DFT results

Q: What does DFT (r2SCAN) give for Ti6Ga2C (Fm-3m) (plane: (0 0 1), along: 1 0 0)?
A: The ideal shear strength of the (001) planes along a is 14.74 GPa and the shear strain at the peak stress is 20 %.

Task: estimate the r2SCAN+U result for Ti6VO12 (titanium vanadium oxide) (P1, triclinic).
Answer: ideal shear strength of the (001) planes along a 9.72 GPa and shear strain at the peak stress 12 %